Calculated properties

When the reaction AcOH* → AcOH at a full inhibitor layer of acetic acid (bound by AcOH + OH* → C2H3O2* + H2O; 3.9 per nm²) on amorphous Ta2O5 with 4.7 OH per nm² (1.27 nm² cell) is calculated with optB88-vdW//r2SCAN+rVV10 (remark: r2SCAN+rVV10 missed its lab check on layers' densities and losses; an unconfirmed saddle; one patch of a glass that a learned potential made; the saddle may be that of another motion; the slab has a lower form), the activation barrier is 0.91 eV.